We ran r2SCAN meta-GGA on Ta (Im-3m) (in shear on (110) along [001], other stresses relaxed) (remark: past the first instability in r2SCAN) and found that its bond length d of the most stretched Ta–Ta pair at a shear strain of 17.5% is 3.122 Å, its bond length d of the most stretched Ta–Ta pair at a shear strain of 21% is 3.190 Å, its bond length d of the most stretched Ta–Ta pair at a shear strain of 24.5% is 3.258 Å, its bond length d of the most stretched Ta–Ta pair at a shear strain of 28% is 3.325 Å, its bond length d of the most stretched Ta–Ta pair at a shear strain of 31.5% is 3.392 Å and its bond length d of the most stretched Ta–Ta pair at a shear strain of 35% is 3.461 Å.

When MoCl5 adsorbed on a full inhibitor layer of trimethoxy(phenyl)silane (bound by SiPh(OMe)3 → SiC9H13O3* + ½ H2; 1.3 per nm²) on clean W(110) (1.48 nm² supercell) is calculated with transition-state theory on rev-vdW-DF2//r2SCAN+rVV10 (remark: not checked against measurements; with estimated vibrations), the Arrhenius activation energy for molecular desorption (400 °C) is 2.93 eV, the log10 of the rate constant for non-dissociative desorption in s⁻¹ at 250 °C is -9.6, the log10 of the rate constant for non-dissociative desorption in s⁻¹ at 400 °C is -3.3 and the log10 of the rate constant for non-dissociative desorption in s⁻¹ at 550 °C is 0.7.

When the band of the skeletal bend at N bonded to two C and Si (mixed with the motion of the slab's own bonds; one mode per cell) at the reacting site after the step Si-H* + Hf(NEtMe)4 → Si-NEtMe* + HfH(NEtMe)3 on H/Si(100)-(2×1) at 1 ML coverage (one H on each dimerized Si) (cell area 1.2 nm²) is calculated with r2SCAN+rVV10 (remark: the product may have lower forms; less sure, as it couples to atoms that were held), the band position (harmonic approximation) is 438 cm^-1 and the ω$_{harm}$ (D in place of H) is 407 cm^-1.

We ran r2SCAN+rVV10 on a bilayer of α-In2Se3-type Ga2Se3 (fourfold side down) on α-In2Se3-type Ga2Se3 (fourfold side up) sliding from AcBbA BcCaB to AcBbA CaAbC stacking (sites labeled bottom to top, uppercase for anions and lowercase for cations) (remark: not checked against measurements) and found that its lattice constant (fixed at the monolayer value) is 3.776 Å, its magnitude of the electrostatic potential step across a lone α-In2Se3-type Ga2Se3 layer on this lattice is 1.285 V, its change in electrostatic potential difference across the slab (vacuum above minus vacuum below) is 32.1 mV, its switchable 2D polarisation (half the magnitude of the change in vertical dipole per unit area) is 0.142 pC/m, its interlayer adhesion energy is 15.53 meV/Å² and its single-layer 2D elastic constant C$_{11}$ is 100.3 N/m.

When the gas-phase reaction Si(CH3)3(OC(CF3)(CHC(CF3)(O))) → Hhfac + Si(CH2)(CH3)2 (Hhfac: hexafluoroacetylacetone (enol)) is calculated with rev-vdW-DF2//ωB97M-V (remark: the same calculation in ωB97M-V missed its lab check on main-group barriers; the saddle lies below the separated products), the enthalpy barrier at 298 K for one step is 259.1 kJ mol⁻¹.

When N bound to the Cu vacancy in CuAl$_2$ (#140) is calculated with r2SCAN+rVV10 on rescaled r2SCAN geometries (remark: not checked against measurements), the common logarithm of the vacancy content per matrix atom that puts half of the N in N–vacancy complexes at 100 °C is -4.4, the common logarithm of the vacancy content per matrix atom that puts half of the N in N–vacancy complexes at 400 °C is -2.9 and the common logarithm of the vacancy content per matrix atom that puts half of the N in N–vacancy complexes at 800 °C is -2.2.

We ran r2SCAN-D4//PBE0-D3(BJ) on the gas-phase reaction AlH2(NH2) → AlH(NH2) + H (remark: not checked against measurements) and found that its enthalpy of bond dissociation at 298 K is 342.1 kJ mol⁻¹.

When aluminum-doped 4H-SiC (P6_3mc) containing 1.3×10²¹ cm⁻³ of substitutional Al_Si (2.78% of that sublattice) (uncharged dopants in a regular array, each on a hexagonal site next to 4 carbon atoms, r2SCAN lattice as before doping, 3m symmetry at the dopant, SOC ignored) is calculated with HSE06 on r2SCAN geometries (remark: not checked against measurements; another form is close in energy, and other methods may prefer it), the rigid-band Fermi energy measured downward from the valence band edge of the dopant-free host at matched hole density is 0.204 eV and the DOS(E$_F$) of the pristine host under equivalent rigid-band hole doping is 9.9e+21 per eV per cm³.